| compound | case | functional | remark | core-level Zr 3d5/2 binding-energy shift (relative to the substrate's own line) [eV] |
|---|---|---|---|---|
| surface-hydroxylated m-ZrO2(-111) (4.5 OH_br/nm²) | surface Zr atom (bonded to 6 O, and to O of the adsorbate; 1.8 Å below the adsorbate-free surface's top heavy atom) beside the adsorbed product of the step OH* + MeSO3H → O3SMe* + H2O, coverage 0.75 per nm² | PBEsol ΔSCF on r2SCAN+rVV10 geometries | its lab check passed, but had no case like this; the product may have lower forms; less sure for a transition metal in a compound | 0.22 |